Computed values

Crystal  Space group  Case  Theory  Remark  Result
monoclinic (P21/c) HfO2 with Ba on 3.12% of the cation sites and compensating vacancies on 1.56% of the O sites  -  clamped to the polar phase's (111) plane at -2% biaxial strain, in its own lowest orientation, one quasi-random Hf31BaO63 cell  r2SCAN+rVV10  the monoclinic phase is strongly distorted  calculated density 10.071 g/cc; effective polar phonon wavenumber 279 1/cm
solid Ru(C9H15O2)3 (C9H15O2 has SMILES CCCCC(C(C)=O)=C(C)[O-])  -  molecular crystal, space group P-1, 2 formula units per primitive cell, hypothetical packing copied from the Co analogue  rev-vdW-DF2  -  calculated density 1.398 g/cc
solid Co(C10H20N3S2)3 (C10H20N3S2 has SMILES CCN(CC)C(=S)N=C([S-])N(CC)CC)  -  molecular crystal, space group P21/c, 4 formula units per primitive cell  rev-vdW-DF2  -  calculated density 1.378 g/cc; unique-axis cell parameter 42.632 Å
wurtzite-structure AlN with 33.3% of its cation sites occupied by La  -  (0001) film at -3% biaxial strain, one quasi-random Al32La16N48 cell  r2SCAN+rVV10  -  calculated density 5.046 g/cc; effective frequency of polar phonons polarised perpendicular to c 422 1/cm; ω_eff,∥ of the polar phonons (∥ c) 392 1/cm
IrAl  Pm-3m  site-exchange disorder, long-range order parameter 0.00, where 1 is ordered and 0 random  PBEsol  the lattice partly rebuilt itself on relaxing; a cell changed shape, which a film might not allow  theoretical density 12.6 g/cc; (V − V_perfect)/V_perfect at equal number of lattice sites (uncertainty ≥ 0.5 pp) 7.8 %
solid Ga(C12H22N3)(Me)2 (C12H22N3 has SMILES CN(C)Cc1ccc(CNC(C)(C)C)[n-]1)  -  molecular crystal, space group P21/c, 4 formula units per primitive cell, hypothetical packing copied from the Al analogue  rev-vdW-DF2  -  calculated density 1.288 g/cc; unique-axis cell parameter 11.182 Å
vacancy-compensated Pb-doped Hf0.5Zr0.5O2 (monoclinic, P21/c) with 9.38% Pb on cation sites and 4.69% vacancies on O sites  -  stress-free, one quasi-random Zr15Hf14Pb3O61 cell  r2SCAN+rVV10  -  calculated density 8.046 g/cc; effective polar phonon wavenumber 295 1/cm
monoclinic (P21/c) HfO2 with Al on 6.25% of the cation sites and Ta on 6.25% of the cation sites  -  clamped to the polar phase's (001) plane at 0% biaxial strain, in its own lowest orientation, one quasi-random Hf28Al2Ta2O64 cell  r2SCAN+rVV10  -  calculated density 9.931 g/cc; effective polar phonon wavenumber 340 1/cm
tetragonal P42/nmc HfO2 with V substituting 6.25% of the cation sites and N substituting 3.12% of the anion sites  -  stress-free, one quasi-random Hf30V2O62N2 cell  r2SCAN+rVV10  the tetragonal cell is distorted, and is tetragonal only on average  calculated density 10.179 g/cc; effective polar phonon wavenumber 109 1/cm
tetragonal P42/nmc HfO2 with Nb substituting 12.5% of the cation sites and N substituting 6.25% of the anion sites  -  stress-free, one quasi-random Hf28Nb4O60N4 cell  r2SCAN+rVV10  the tetragonal cell is distorted, and is tetragonal only on average  calculated density 10.008 g/cc; effective polar phonon wavenumber 202 1/cm
monoclinic (P21/c) Hf0.5Zr0.5O2 with Sb on 12.5% of the cation sites and compensating vacancies on 3.12% of the O sites  -  stress-free, one quasi-random Hf14Zr14Sb4O62 cell  r2SCAN+rVV10  -  calculated density 7.679 g/cc; effective polar phonon wavenumber 318 1/cm
Pca2₁ ZrO2 with an uncompensated oxygen-vacancy concentration of 1.56% of the O sublattice  -  (111) film at +2% biaxial strain, Zr32O63 cell  r2SCAN+rVV10  -  calculated density 5.886 g/cc; effective polar phonon wavenumber 287 1/cm
solid C14H36GeN8 (SMILES CN(C)C(=[N][Ge]([N]=C(N(C)C)N(C)C)([N](C)C)[N](C)C)N(C)C)  -  molecular crystal, space group P21/c, 4 formula units per primitive cell  rev-vdW-DF2  -  calculated density 1.306 g/cc; unique-axis cell parameter 15.689 Å
Hf2Si  I4/mcm  random substitution of silicon by hafnium, 6.2 per 100 lattice sites, or 19% of the Si sites  PBEsol  -  theoretical density 12.1 g/cc; (V − V_perfect)/V_perfect at equal number of lattice sites (uncertainty ≥ 0.5 pp) 3.8 %
t-ZrO2:Sc (P42/nmc) with 6.25% Sc on the cation sublattice and 1.56% charge-compensating V_O on the O sublattice  -  clamped to the polar phase's (111) plane at +2% biaxial strain, in its own lowest orientation, one quasi-random Zr30Sc2O63 cell  r2SCAN+rVV10  the tetragonal cell is distorted, and is tetragonal only on average  calculated density 5.826 g/cc; effective polar phonon wavenumber 251 1/cm
wurtzite GaN with Er on 50% of the cation sites  -  stress-free, one quasi-random Ga24Er24N48 cell  r2SCAN+rVV10  -  calculated density 7.831 g/cc; effective frequency of polar phonons polarised perpendicular to c 451 1/cm; ω_eff,∥ of the polar phonons (∥ c) 380 1/cm
Nb2Cl10 as a crystalline solid  -  molecular crystal, space group P21/c, 2 formula units per primitive cell  rev-vdW-DF2  -  calculated density 2.832 g/cc; unique-axis cell parameter 10.163 Å; frequency of the lowest optical mode at the Γ point 41 1/cm
Pd2Si  P-62m  antisite disorder, long-range order parameter 0.50, where 1 is ordered and 0 random  PBEsol  the lattice partly rebuilt itself on relaxing; a cell changed shape, which a film might not allow  theoretical density 9.23 g/cc; (V − V_perfect)/V_perfect at equal number of lattice sites (uncertainty ≥ 0.5 pp) 4.1 %
polar orthorhombic HfO2 (space group Pca2_1) with 6.25% of the cations replaced by In and 6.25% by Nb  -  stress-free, one quasi-random Hf28In2Nb2O64 cell  r2SCAN+rVV10  -  calculated density 10.093 g/cc; effective polar phonon wavenumber 307 1/cm
(In, Gd)-codoped w-AlN with In on 16.7% and Gd on 16.7% of cation sites  -  stress-free, one quasi-random Al32In8Gd8N48 cell  r2SCAN+rVV10  -  calculated density 5.224 g/cc; effective frequency of polar phonons polarised perpendicular to c 553 1/cm; ω_eff,∥ of the polar phonons (∥ c) 498 1/cm
NiSi2  Fm-3m  randomly placed C atoms on Si sites, 2.9 per 100 lattice sites, or 4% of the Si sites  PBEsol  -  theoretical density 4.89 g/cc; (V − V_perfect)/V_perfect at equal number of lattice sites (uncertainty ≥ 0.5 pp) -1.7 %
vacancy-compensated Sc-doped Hf0.5Zr0.5O2 (monoclinic, P21/c) with 6.25% Sc on cation sites and 1.56% vacancies on O sites  -  clamped to the polar phase's (111) plane at -1% biaxial strain, in its own lowest orientation, one quasi-random Hf15Zr15Sc2O63 cell  r2SCAN+rVV10  the monoclinic phase is strongly distorted  calculated density 7.682 g/cc; effective polar phonon wavenumber 304 1/cm
tetragonal (P42/nmc) ZrO2 with Mg on 3.12% of the cation sites and compensating vacancies on 1.56% of the O sites  -  clamped to the polar phase's (111) plane at +2% biaxial strain, in its own lowest orientation, one quasi-random Zr31MgO63 cell  r2SCAN+rVV10  the tetragonal cell is distorted, and is tetragonal only on average  calculated density 5.865 g/cc; effective polar phonon wavenumber 229 1/cm
P42/nmc tetragonal HfO2 containing 6.25% lanthanum and 6.25% niobium on the metal sites  -  clamped to the polar phase's (001) plane at -2% biaxial strain, in its own lowest orientation, one quasi-random Hf28La2Nb2O64 cell  r2SCAN+rVV10  the tetragonal cell is distorted, and is tetragonal only on average  calculated density 9.985 g/cc; effective polar phonon wavenumber 241 1/cm